| Compound | Space group | Theory | Total magnetic moment per atom [μ_B/atom] |
|---|---|---|---|
| Ac<sub>2</sub>PtAs | P4/mmm | r2SCAN | 0.00 |
| SrBr<sub>2</sub>·2H<sub>2</sub>O | C2/c | r2SCAN+rVV10 | 0.00 |